Calculated properties

Q: What does DD-r2SCAN give for a vacancy–zinc defect pair (v_{O}–Zn_{Ga}) in monoclinic Ga2O3 (lowest-energy configuration for each charge state) (remark: not checked against measurements)?
A: The lowest principal value of the elastic dipole (positive if it expands the crystal) (charge -1, Fermi level at the valence band top) is -6.1 eV, the middle principal value of the elastic dipole (positive if it expands the crystal) (charge -1, Fermi level at the valence band top) is 1.1 eV and the highest principal value of the elastic dipole (positive if it expands the crystal) (charge -1, Fermi level at the valence band top) is 2.9 eV.

Task: estimate the r2SCAN+rVV10 result for one triplet O2 molecule in TiO2 in the amorphous state (at one cell's bottleneck, in a ring of 6 Ti and 6 O atoms, centred 1.53 Å from the nearest atom of the undisturbed glass, closest contact O to O 2.27 Å, at the transition state) (remark: a learned potential made the glass; bonds of the glass change; the search can miss sites where the gas takes an electron or reacts; a lower path may be missing).
Answer: harmonic wavenumber of the guest with the glass held still (highest mode) 1380 cm-1, harmonic wavenumber of the guest with the glass held still (2nd highest mode) 330 cm-1, harmonic wavenumber of the guest with the glass held still (3rd highest mode) 270 cm-1, harmonic wavenumber of the guest with the glass held still (4th highest mode) 260 cm-1 and harmonic wavenumber of the guest with the glass held still (5th highest mode) 180 cm-1

Task: estimate the r2SCAN + Landauer transport result for Mn substituting for Al at the Σ5 (210)[001] symmetric tilt grain boundary in CsCl-type RuAl (0.84 solute atoms per nm²) (remark: this method missed its lab check on pure metals' clean boundaries; what a magnetic solute adds depends strongly on the functional; may not be converged).
Answer: specific resistance of one spin channel alone (spin up) 3.75 fΩ m² and specific resistance of one spin channel alone (spin down) 3.77 fΩ m²

Q: What does PBEsol ΔSCF on HSE06 geometries give for a Zn atom (bonded to 3 O at 1.97 to 2.19 Å and 1 Ga at 2.39 Å; 1.9 Å from the defect's centre; 0.2 Å into the amorphous InGa3Zn2O8 from the interface) at an O vacancy (charge 0; 0.2 Å into the amorphous InGa3Zn2O8 from the interface) in a stack of amorphous Al2O3 on amorphous InGa3Zn2O8 (remark: atoms' shifts narrowly missed their lab check; one small model of the interface)?
A: The core-level Zn 2p binding-energy shift (relative to the same atom without the defect) is -0.13 eV, the initial-state part of the Zn 2p shift (relative to the same atom without the defect) is 0.40 eV and the final-state (screening) part of the Zn 2p shift (relative to the same atom without the defect) is -0.53 eV.

Task: estimate the optB88-vdW//rev-vdW-DF2 result for the surface step Cu(CF2C(O)CHC(CF3)O)* → Cu* + CF2C(O)CHC(CF3)O* on the Al/Cu-terminated η2-CuAl(001) surface (axes b < c < a) (remark: the same calculation in rev-vdW-DF2 missed its lab check; DFT didn't follow the whole path).
Answer: activation barrier from the adsorbed reactant 0.47 eV

Q: What does a mean-field microkinetic model on optB88-vdW//rev-vdW-DF2 (worse than guessing on published processes) give for W deposition on W(110) by thermal ALD (first pulse W((CH3)3CN)2(N(CH3)2)2, second pulse SiH(CH3)3) (doses: 10 Pa for 2 s then 100 Pa for 10 s, with 5 s purges) (remark: this model missed its lab check; the model has no sink for the precursor's carbon, so any that stays limits growth; no growth of W, with solid C favoured; that may be false, as this functional puts deposition too far uphill)?
A: The net W growth per cycle (100 °C) is 0.00 atoms/nm², the net W growth per cycle (200 °C) is 0.00 atoms/nm², the net W growth per cycle (300 °C) is 0.00 atoms/nm² and the net W growth per cycle (400 °C) is 0.00 atoms/nm².

Q: What does r2SCAN molecular dynamics give for the recoil ejection of GeH from the surface of Si0.5Ge0.5(100) surface whose Si–Ge dimers bear OH at Si and H at Ge, zigzagging across the row (surface-normal impulse toward the vacuum on all of GeH, linked to the slab by 3 Ge–Si bonds, its Ge located 2.14 Å below the uppermost atom, 1.22 nm² cell at 0 K) (remark: not checked against measurements)?
A: The outward kinetic energy left to the Ge once it has escaped (estimated after a recoil of 8.597 eV) is 0.29 eV and the outward kinetic energy left to the Ge once it has escaped (estimated after a recoil of 9.07 eV) is 0.68 eV.

Task: estimate the HSE06+D3(BJ) result for interstitial H near the interface of amorphous HfO2 on monolayer WS2 (6.0 Å into the amorphous HfO2 from interface 1, bonded to 1 O at charge +1, bonded to 2 Hf at charge -1, Fermi level at the VBM of monolayer WS2, against H2 molecules) (remark: one site in one model; not checked against measurements).
Answer: formation energy (charge 0) 2.42 eV and formation energy (charge -1) 3.36 eV

Task: estimate the HSE06 on r2SCAN geometries result for an In atom (neighbours O at 2.07, 2.11, 2.17 and 2.22 Å; H at 1.88 Å; nearest metal Zn at 3.01 Å; 1.88 Å from the defect) at interstitial H (charge -1; as H on metal; nearest metals In at 1.9 Å, Zn at 2.0 Å, In at 2.2 Å, In at 3.0 Å and In at 3.4 Å) in amorphous In-Zn mixed oxide with a molar In-to-Zn ratio of 1:1 (remark: such values missed their lab check, which had only other elements; a learned potential made the glass; usually not the lowest form at this charge; includes a lasting rearrangement of the glass).
Answer: quadrupole coupling C_Q of ¹¹⁵In 256 MHz and field-gradient asymmetry η 0.45

Task: estimate the HSE result for a Si dangling bond (backed by three Si, a centre of the Pb family) near the interface of Si4O5N2 on Si(001) (0.9 Å into the Si from interface 1, total charge -1, reaction: Si-H → bare Si + H in a nearby bond) (remark: one path at one site in one model; an end point may not be fully relaxed; more than one step, with one saddle converged; this method missed its lab check).
Answer: energy of the transition state relative to the neutral passivated site alone and an electron at the conduction edge of Si 2.79 eV

Q: What does r2SCAN+rVV10 give for Mg- and Nb-codoped o-Hf0.5Zr0.5O2 (Pca2₁), Mg at 6.25% and Nb at 12.5% of the cation sublattice (no applied stress, one SQS realization with cell contents Hf13Zr13Nb4Mg2O64)?
A: The mean static permittivity (at fixed strain) is 24.9, the static permittivity along the long axis a (at fixed strain) is 21.7, the static permittivity along b (at fixed strain) is 26.6 and the static permittivity along the polar axis c (at fixed strain) is 26.3.

Q: What does RPBE give for a single Ti adatom on Ti(0001) under 1.5% of biaxial tension (remark: not checked against measurements)?
A: The hopping diffusion barrier in the easiest direction is 0.064 eV.

Task: estimate the r2SCAN on HSE06 geometries result for a titanium–gallium defect pair (Ti_{Al}–Ga_{Al}) in wurtzite AlN (charge 0, spin 1/2, about C1 symmetry, nucleus: Ga with 4 N at 1.93 to 1.96 Å, part of the defect, 3.19 Å from the atom with the most spin) (remark: the sign means little, as η is near 1).
Answer: quadrupole coupling eQVzz/h of ⁶⁹Ga 6.53 MHz

Q: What does r2SCAN ΔSCF on r2SCAN+rVV10 geometries give for a surface O atom (bonded to H and Hf, and to Al of the adsorbate; donating an H bond to O; level with the adsorbate-free surface's top heavy atom) beside reacted Al(NMe2)3 (turned into C6H19AlN3 (with H from the slab, on Hf and O)) on HfO2 (amorphous, 6.7 surface OH per nm²) (adsorption density 0.84 nm⁻²) (remark: its lab check passed, but had no case like this; one small patch, and a learned potential made the glass; other products may be lower)?
A: The core-level O 1s binding energy (from the vacuum level of the adsorbate-free surface, calibrated to one measured line) is 536.43 eV, the core-level O 1s binding-energy shift (relative to the substrate's own line) is 2.09 eV, the initial-state part of the O 1s shift (relative to the substrate's own line) is 0.92 eV and the final-state (screening) part of the O 1s shift (relative to the substrate's own line) is 1.17 eV.

Q: What does DD-PBE0 give for F on O's site in amorphous In-Ga-Zn oxide (In:Ga:Zn = 1:3:2) (at an O site originally bonded to Ga at 1.84 Å, Ga at 1.85 Å, Zn at 1.99 Å, Fermi level at the conduction band minimum, against ½F2 and ½O2) (remark: a learned potential made the glass; not checked against measurements; one site in one model; it settled at another place or with other bonds)?
A: The formation energy (charge +1) is 0.19 eV.

Task: estimate the RPBE//rev-vdW-DF2 result for CH3CHOH(ads) on Ir(111) precovered with cyclopentadienyl (Cp) groups at 1.9 per nm² (simulation cell of 1.61 nm² in the surface plane) (remark: the same calculation in rev-vdW-DF2 missed its lab check on clean surfaces; the layer has a lower arrangement that the search missed; the clean surface's cell may differ in width).
Answer: change in adsorption energy from the clean surface (positive if weaker) 0.29 eV